Calculated properties

interstitial H near the interface of SiO2 on the polar faces of 4H-SiC, 4.7 Å into the 4H-SiC from interface 2, the C face, (000-1), of 4H-SiC against SiO2, bonded to 1 C + 1 Si at charge +1, bonded to 3 Si at charge -1 / HSE06 (remark: one site in one model; shallow levels aren't counted) / thermodynamically stable charge state with EF at the 4H-SiC valence band maximum: 1 e / equilibrium defect charge with EF aligned to the bottom of the conduction band of 4H-SiC: -1 e
interstitially incorporated H close to where the Al₂O₃ film meets the 4H-SiC(0001) substrate, 2.0 Å into the amorphous Al2O3 from interface 1, the Si face, (0001), of 4H-SiC against Al2O3, bonded to 1 O at charge +1, bonded to 2 Al at charge -1 / r²SCAN (remark: one site in one model; shallow levels aren't counted) / thermodynamically stable charge state with EF at the 4H-SiC valence band maximum: 1 e / equilibrium defect charge with EF aligned to the bottom of the conduction band of 4H-SiC: -1 e